| Crystal | Space group | System | Theory | Result |
|---|---|---|---|---|
| cassiterite (stannic oxide) | - | (100) surface, 11.9 Å slab | DFT-PBEsol | mean distance to the nearest neighbour 2.045 Å; distance between the film's outermost nuclei 11.70 Å; shortest distance between two atoms 2.013 Å |
| trigonal barium disilicide(11-20) surface | P-3m1, no. 164 | 6.1 Å slab | DFT-PBE | mean distance to the nearest neighbour 2.781 Å; distance between the film's outermost nuclei 4.835 Å; shortest distance between two atoms 2.394 Å |
| Al4CuRu(100) surface | I422, no. 97 | 5.9 Å slab | DFT-r2SCAN | mean distance to the nearest neighbour 2.456 Å; distance between the film's outermost nuclei 4.433 Å; shortest distance between two atoms 2.439 Å |
| NiRuGe2(100) surface | P2_1, no. 4 | 14.3 Å slab | DFT-PBE | mean distance to the nearest neighbour 2.437 Å; distance between the film's outermost nuclei 12.90 Å; shortest distance between two atoms 2.374 Å |
| VTaP2(100) surface | Imm2, no. 44 | 4.8 Å slab | DFT-PBEsol | mean distance to the nearest neighbour 2.359 Å; distance between the film's outermost nuclei 3.235 Å; shortest distance between two atoms 2.230 Å |
| TeSe(110) surface | P4/mmm, no. 123 | 11.6 Å slab | DFT-PBEsol | mean distance to the nearest neighbour 2.860 Å; distance between the film's outermost nuclei 8.919 Å; shortest distance between two atoms 2.818 Å |
| lithium vanadium oxyfluoride | - | film, in (100) orientation,, roughly 9 angstroms thick, using the ordered phase's crystallographic axes, outermost vanadium atoms replaced by iron | DFT-PBEsol | mean distance to the nearest neighbour 1.913 Å; height between the outermost atoms 7.408 Å; distance from a replaced site to the nearest atom of the rest of the film 1.710 Å |
| Pt3Ti3Ge2Si(11-20) surface | P3m1, no. 156 | 6.3 Å slab | DFT-PBE | mean distance to the nearest neighbour 2.513 Å; distance between the film's outermost nuclei 4.550 Å; shortest distance between two atoms 2.421 Å |
| HfSeTe | P3m1, no. 156 | two-dimensional structure, 3 monolayers | PBE+D3(BJ) | mean distance to the nearest neighbour 2.737 Å; height between the outermost atoms 16.16 Å; mean spacing of the layers 6.389 Å |
| manganese pyrovanadate(110) surface | C2/m, no. 12 | 15.0 Å slab | DFT-PBEsol | mean distance to the nearest neighbour 1.785 Å; distance between the film's outermost nuclei 14.23 Å; shortest distance between two atoms 1.713 Å |
| zincblende cadmium telluride(110) surface | F-43m, no. 216 | 6.9 Å slab | DFT-PBEsol | mean distance to the nearest neighbour 2.761 Å; distance between the film's outermost nuclei 4.958 Å; shortest distance between two atoms 2.748 Å |
| ZrGeTe4(110) surface | Cmc2_1, no. 36 | 11.5 Å slab | DFT-PBE | mean distance to the nearest neighbour 2.751 Å; distance between the film's outermost nuclei 11.46 Å; shortest distance between two atoms 2.588 Å |